formula; symmetry; system; method; remark; work function [eV]; measured
Al₃Ni₂Ti (10-10); P-3m1; 9.7 Å film; GGA-PBEsol; -; 4.16; -
K; -; (0001) film, about 8 Å thick; r2SCAN+D3(BJ); -; 2.47; -
FeCoO4; P2/m; sheet, 2 layers; LDA; -; 7.82; -
CoFeNi; -; slab cut parallel to the (001) plane, about 12 Å thick (on the ordered crystal's own axes), with Mo for the outermost Fe; BLYP; -; 4.30; -
CdPbPt (110); F-43m; 11.5 Å film; GGA-PBE; -; 4.24; -
calcium pernitride (CaN₂); -; slab cut parallel to the (100) plane, about 9 Å thick, with Sr for the outermost Ca; LDA; -; 1.86; -
CGe₂Si₂Sn (11-20); P3m1; 5.7 Å film; PBEsol+D3(BJ); doubtful: the cell's symmetry or starting geometry may have kept it from a lower structure; 4.88; -
HfSe₄Sn; C2/m; two-dimensional crystal, 2 layers; PBE+D3(BJ); -; 5.83; -
FePtNi2; Pmmm; (110) surface, 6.2 Å film; vdW-DF-cx; -; 5.08; -
Mo2As2O; R-3m; (0001) surface, 6.3 Å film; r²SCAN; -; 4.86; -
RhSn; P213; (001) surface, 10.3 Å film; r²SCAN; -; 4.45; -
beta-tin elemental silicon (001); I4₁/amd; 10.5 Å film; revPBE; -; 4.21; Si (Fd-3m): work function = 4.8 eV (single crystal, (001) face, clean 2x1 reconstructed surface, doping below 1e18 cm-3, photoemission yield spectroscopy)
Ag₂CuSn (100); Pmn2₁; 6.9 Å film; LDA; -; 4.84; -
Al₂Cu; -; slab cut parallel to the (110) plane, about 8 Å thick, with Ru for the outermost Al; GGA-PBE; -; 4.82; -
NZr₂ (001); P4₂/mnm; 8.2 Å film; r²SCAN; -; 3.00; -
BaNiS₂ (100); P4/nmm; 4.3 Å film; r²SCAN; -; 4.03; -
GeRu₂Si (100); Pmn2₁; 8.9 Å film; GGA-PBEsol; -; 4.59; -
GeMoSi (100); Pmn2₁; 3.4 Å film; GGA-PBE; -; 4.47; -
lanthanum monoxide (LaO); Fm-3m; (110) face, 10.8 Å film; PBE+D3; -; 2.45; -
tantalum diarsenide (TaAs₂); C2/m; (100) face, 8.1 Å film; GGA-PBEsol; -; 4.67; -
Se₄TaW; Pmmn; two-dimensional crystal, 1 layer; PBE+D3(BJ); -; 5.28; -
AuCu; -; slab cut parallel to the (110) plane, about 10 Å thick, with Ni for the outermost Au; GGA-PBE; -; 4.72; -
S₃SeWZr; -; two-dimensional crystal; r²SCAN; doubtful; 5.94; -
CoW (11-20); P-6m2; 4.0 Å film; GGA-PBEsol; -; 4.29; -